Computed values

SrWO3 (Imma) by r2SCAN (remark: doubtful) -> V/N 13 Å^3/atom